{"formula": "Ca2MgPt4Ge3", "sg": "C222", "case": "neutral Ca vacancy, 30-atom cell", "xc": "DFT-PBEsol", "electronic density of states near the Fermi level (within about 0.4 eV) [states/eV per atom]": 0.490}
{"formula": "TaW₅Mo", "sg": "Fmm2", "case": "(0 1 0) surface, film 11.2 angstroms in thickness", "xc": "DFT-r2SCAN", "computed band-gap energy [eV]": 0.0}
{"formula": "Ti₂Pd₂InSb", "sg": "Fdd2", "xc": "HISS", "computed largest energy gap near the Fermi level [eV]": 0.651, "computed HOMO-LUMO energy gap ΔEHL [eV]": 0.651}
{"formula": "FeCo₂F₆", "sg": "P3̄1m", "case": "Cu(Co) defect, 1/6 substitution", "xc": "DFT-PBEsol", "electronic density of states near the Fermi level (within about 0.4 eV) [states/eV per atom]": 0.905, "spin polarization near the Fermi level [%]": -4.07, "total spin moment ms of the cell [Bohr magnetons]": 0.324, "maximum local spin moment [Bohr magnetons]": 3.688}
{"formula": "barium tungsten oxide", "sg": "C2/c", "case": "S(O) defect, 1/16 substitution", "xc": "DFT-HSE06", "substitution energy [eV]": 3.0}
{"formula": "BaMgS₂", "sg": "Pnma", "case": "(0 0 1) surface, film 13.8 angstroms in thickness", "xc": "DFT-HSE06", "remark": "doubtful: the cell's symmetry or starting geometry may have kept it from a lower structure", "EA [eV]": 3.1}
{"formula": "VCoSi", "sg": "Pnma", "xc": "DFT-HSE06", "computed band-gap energy [eV]": 0.0}
{"formula": "WRhPt14", "sg": "P4/mmm", "case": "neutral Pt vacancy (site 1 of 5), 32-atom cell", "xc": "HISS", "electronic density of states near the Fermi level (within about 0.4 eV) [states/eV per atom]": 0.819}
{"formula": "BaFeP", "sg": "P4/nmm", "case": "(1 0 0) surface, film 9.5 angstroms in thickness", "xc": "DFT-r2SCAN", "work function φ [eV]": 2.7}
{"formula": "Ni4Cu3Al", "sg": "I4/mmm", "xc": "EAM (force field)", "remark": "doubtful: it relaxed to a cell whose proportions differ from the given one's by over 8%", "bulk modulus K [GPa]": 110}
{"formula": "plutonium(III) oxybromide", "sg": "P4/nmm", "xc": "PBEsol+U", "total magnetic moment per atom [Bohr magnetons per atom]": 1.7}
{"formula": "Co₃NiCu₂", "sg": "P6̄m2", "case": "(112̄0) surface, film 3.7 angstroms in thickness", "xc": "HISS", "computed band-gap energy [eV]": 0.0}
{"formula": "AuAgCu₂", "sg": "Pmmm", "xc": "PET-OMat-S (machine-learned potential)", "lowest zone-center optical phonon frequency (negative if imaginary) [cm^-1]": 76.63}
{"formula": "Sb₃Te₂S", "sg": "P3̄m1", "xc": "B3LYP", "computed HOMO-LUMO energy gap ΔEHL [eV]": 0.032}
{"formula": "Rb₂TiSb₂", "sg": "Ibam", "xc": "DFT-HSE06", "E_f [eV/atom]": -0.5}
{"formula": "chalcopyrite BeSiAs₂", "xc": "DFT-HSE06", "shear modulus (VRH average) [GPa]": 64.43, "E_VRH [GPa]": 154.3, "elastic stiffness coefficient c11 [GPa]": 148.7, "elastic stiffness coefficient c12 [GPa]": 52.39, "elastic stiffness coefficient c13 [GPa]": 52.88, "elastic stiffness coefficient c33 [GPa]": 151.4}
{"formula": "CaNi2In2", "sg": "I4/mmm", "xc": "SevenNet-l3i5 (machine-learned potential)", "E_f [eV/atom]": -0.2}
{"formula": "Ba₂ZnSi₂O₇", "sg": "C2/c", "case": "Rb(Ba) defect, 25% Rb-doped", "xc": "r2SCAN+rVV10", "total spin moment ms of the cell [Bohr magnetons]": 1, "maximum local spin moment [Bohr magnetons]": 0.157}
{"formula": "FrKI2", "sg": "R-3m", "case": "(10-10) surface, 12.0 Å film", "xc": "DFT-PBEsol", "surface formation energy [J/m²]": 0.2}
{"formula": "NbS2", "sg": "R-3m", "xc": "DFT (LDA)", "electronic density of states near the Fermi level (within about 0.2 eV) [states/eV per atom]": 0.628, "average band velocity magnitude at EF [10⁵ m/s]": 4.246}
{"formula": "ordered Ga₀.₇₅Al₀.₂₅As₀.₅Sb₀.₅", "sg": "Amm2", "xc": "MACE-MPA-0+D3(BJ) (machine-learned potential)", "bulk modulus K [GPa]": 60}
{"formula": "indium(II) sulfide", "sg": "Pnnm", "case": "Hg(In) defect, 1/16 substitution", "xc": "DFT-r2SCAN", "lattice parameter along the a axis [Å]": 4.490, "length of lattice vector b [Å]": 10.80, "c lattice constant [Å]": 3.978, "average distance from the dopant site to its 4 nearest neighbors [Å]": 2.690, "change in cell volume per atom [%]": -2.856}
{"formula": "BeCu₂SiS₄", "sg": "I4̄2m", "case": "Co(Cu) defect, 1/10 substitution", "xc": "DFT-PBEsol", "total spin moment ms of the cell [Bohr magnetons]": 2, "maximum local spin moment [Bohr magnetons]": 1.456}
{"formula": "CrMn₂Ni", "sg": "Fm3̄m", "case": "(1 1 0) surface, film 8.0 angstroms in thickness", "xc": "PET-OMat-S (machine-learned potential)", "surface formation energy [J/m²]": 2.1}